At the PBEsol+DMFT level, Mn2V2Cr3Ru (Pmmm) shows a maximum dynamically screened moment of a d shell in the paramagnetic state of 1.842 Bohr magnetons and a maximum instantaneous local moment of a d shell of 2.611 Bohr magnetons.
At the PBEsol+DMFT level, BaCrS2O8 (R-3) shows a maximum dynamically screened moment of a d shell in the paramagnetic state of 3.900 Bohr magnetons and a maximum instantaneous local moment of a d shell of 3.937 Bohr magnetons.
According to PBEsol+DMFT, cubic Al4ZrNb (#216) has a maximum dynamically screened moment of a d shell in the paramagnetic state of 0.083 Bohr magnetons, a maximum instantaneous local moment of a d shell of 1.745 Bohr magnetons and a mass enhancement factor of 1.043.
According to PBEsol+DMFT, trigonal Nb2SnCa3O9 (#164) has a maximum dynamically screened moment of a d shell in the paramagnetic state of 0.304 Bohr magnetons, a maximum instantaneous local moment of a d shell of 1.501 Bohr magnetons and a mass enhancement factor of 1.316.
At the PBEsol+DMFT level, ScNi2Ga7 (I4/mmm) shows a maximum dynamically screened moment of a d shell in the paramagnetic state of 0.030 Bohr magnetons, a maximum instantaneous local moment of a d shell of 0.975 Bohr magnetons and a mass enhancement factor of 1.054.
According to PBEsol+DMFT, Mo2O3 (R-3c) (-1% uniaxial strain along [11-20]) has a maximum dynamically screened moment of a d shell in the paramagnetic state of 0.000 Bohr magnetons, a maximum instantaneous local moment of a d shell of 1.626 Bohr magnetons and a mass enhancement factor of 1.137.
According to PBEsol+DMFT, tetragonal Sn2Mn2Lu (#139) (remark: not the ground state) has a maximum dynamically screened moment of a d shell in the paramagnetic state of 3.494 Bohr magnetons and a maximum instantaneous local moment of a d shell of 3.644 Bohr magnetons.
According to PBEsol+DMFT, orthorhombic Mo2CaO5 (#59) has a maximum dynamically screened moment of a d shell in the paramagnetic state of 0.141 Bohr magnetons, a maximum instantaneous local moment of a d shell of 1.607 Bohr magnetons and a mass enhancement factor of 1.110.
At the PBEsol+DMFT level, monoclinic Hf2VSeS5 (#8) (at 2 GPa) shows a maximum dynamically screened moment of a d shell in the paramagnetic state of 1.114 Bohr magnetons, a maximum instantaneous local moment of a d shell of 1.965 Bohr magnetons and a mass enhancement factor of 2.006.
According to PBEsol+DMFT, hexagonal Co6FeGe (#187) has a maximum dynamically screened moment of a d shell in the paramagnetic state of 1.512 Bohr magnetons, a maximum instantaneous local moment of a d shell of 2.279 Bohr magnetons and a mass enhancement factor of 2.050.
According to PBEsol+DMFT, tetragonal CrGeAl2 (#139) (+1.8% shear strain between [100] and [001]) has a maximum dynamically screened moment of a d shell in the paramagnetic state of 1.820 Bohr magnetons and a maximum instantaneous local moment of a d shell of 2.564 Bohr magnetons.
At the PBEsol+DMFT level, Nb6FeSb2 (P-62m) shows a maximum dynamically screened moment of a d shell in the paramagnetic state of 0.172 Bohr magnetons, a maximum instantaneous local moment of a d shell of 1.797 Bohr magnetons and a mass enhancement factor of 1.156.
According to PBEsol+DMFT, hexagonal RuGe (#191) has a maximum dynamically screened moment of a d shell in the paramagnetic state of 0.291 Bohr magnetons, a maximum instantaneous local moment of a d shell of 1.498 Bohr magnetons and a mass enhancement factor of 1.367.
According to PBEsol+DMFT, orthorhombic PtCo5MoTa (#38) has a maximum dynamically screened moment of a d shell in the paramagnetic state of 0.303 Bohr magnetons, a maximum instantaneous local moment of a d shell of 1.776 Bohr magnetons and a mass enhancement factor of 1.550.
At the PBEsol+DMFT level, cubic CuV3N (#221) shows a maximum dynamically screened moment of a d shell in the paramagnetic state of 0.390 Bohr magnetons, a maximum instantaneous local moment of a d shell of 1.915 Bohr magnetons and a mass enhancement factor of 1.482.
At the PBEsol+DMFT level, tetragonal Ga2Pd9Hf (#123) (on the lattice of HfPd9Sn2) shows a maximum dynamically screened moment of a d shell in the paramagnetic state of 0.031 Bohr magnetons, a maximum instantaneous local moment of a d shell of 0.689 Bohr magnetons and a mass enhancement factor of 1.019.
At the PBEsol+DMFT level, CsRbNiH4 (I-4m2) shows a maximum dynamically screened moment of a d shell in the paramagnetic state of 0.032 Bohr magnetons and a maximum instantaneous local moment of a d shell of 0.870 Bohr magnetons.
According to PBEsol+DMFT, rhombohedral GaNiMg2O6 (#146) (+1% biaxial strain in the (0001) plane, other dimensions held) has a maximum dynamically screened moment of a d shell in the paramagnetic state of 0.078 Bohr magnetons, a maximum instantaneous local moment of a d shell of 1.210 Bohr magnetons and a mass enhancement factor of 1.049.
According to PBEsol+DMFT, MnNi5 (Cmmm) has a maximum dynamically screened moment of a d shell in the paramagnetic state of 3.369 Bohr magnetons and a maximum instantaneous local moment of a d shell of 3.566 Bohr magnetons.
At the PBEsol+DMFT level, trigonal BiRu2O6 (#162) (+1% biaxial strain in the (0001) plane) shows a maximum dynamically screened moment of a d shell in the paramagnetic state of 1.469 Bohr magnetons, a maximum instantaneous local moment of a d shell of 2.050 Bohr magnetons and a mass enhancement factor of 3.111.
According to PBEsol+DMFT, trigonal NiZn2Ag3Na3O6 (#157) has a maximum dynamically screened moment of a d shell in the paramagnetic state of 1.890 Bohr magnetons and a maximum instantaneous local moment of a d shell of 1.939 Bohr magnetons.
According to PBEsol+DMFT, CrSn (P212121) has a maximum dynamically screened moment of a d shell in the paramagnetic state of 3.925 Bohr magnetons and a maximum instantaneous local moment of a d shell of 4.082 Bohr magnetons.
At the PBEsol+DMFT level, monoclinic Pd2Cr (#11) (-1.2% biaxial strain in the (001) plane) shows a maximum dynamically screened moment of a d shell in the paramagnetic state of 4.022 Bohr magnetons and a maximum instantaneous local moment of a d shell of 4.162 Bohr magnetons.
At the PBEsol+DMFT level, cubic GaNiIrCd (#216) shows a maximum dynamically screened moment of a d shell in the paramagnetic state of 0.107 Bohr magnetons, a maximum instantaneous local moment of a d shell of 0.947 Bohr magnetons and a mass enhancement factor of 1.251.
At the PBEsol+DMFT level, cubic perovskite AgNiF3 (Pm-3m) shows a maximum dynamically screened moment of a d shell in the paramagnetic state of 1.928 Bohr magnetons and a maximum instantaneous local moment of a d shell of 1.946 Bohr magnetons.
According to PBEsol+DMFT, TiPt7 (I4/mmm) has a maximum dynamically screened moment of a d shell in the paramagnetic state of 0.045 Bohr magnetons, a maximum instantaneous local moment of a d shell of 1.543 Bohr magnetons and a mass enhancement factor of 1.007.
According to PBEsol+DMFT, Cs2FeBrF6 (I4/mmm) (-2.4% uniaxial strain along [110]) has a maximum dynamically screened moment of a d shell in the paramagnetic state of 4.791 Bohr magnetons and a maximum instantaneous local moment of a d shell of 4.811 Bohr magnetons.
At the PBEsol+DMFT level, tetragonal TiLa5Se4 (#87) shows a maximum dynamically screened moment of a d shell in the paramagnetic state of 1.642 Bohr magnetons, a maximum instantaneous local moment of a d shell of 2.125 Bohr magnetons and a mass enhancement factor of 2.287.
At the PBEsol+DMFT level, orthorhombic Cu4MgCaO6 (#25) shows a maximum dynamically screened moment of a d shell in the paramagnetic state of 0.837 Bohr magnetons and a maximum instantaneous local moment of a d shell of 0.931 Bohr magnetons.
At the PBEsol+DMFT level, orthorhombic RhHfP (#62) shows a maximum dynamically screened moment of a d shell in the paramagnetic state of 0.022 Bohr magnetons, a maximum instantaneous local moment of a d shell of 1.189 Bohr magnetons and a mass enhancement factor of 1.044.
At the PBEsol+DMFT level, trigonal RuSr2BaSb2O6 (#156) (+3% biaxial strain in the (0001) plane, other dimensions held) shows a maximum dynamically screened moment of a d shell in the paramagnetic state of 0.047 Bohr magnetons, a maximum instantaneous local moment of a d shell of 0.991 Bohr magnetons and a mass enhancement factor of 1.036.
At the PBEsol+DMFT level, orthorhombic Co5Cr (#65) shows a maximum dynamically screened moment of a d shell in the paramagnetic state of 0.429 Bohr magnetons, a maximum instantaneous local moment of a d shell of 2.102 Bohr magnetons and a mass enhancement factor of 1.701.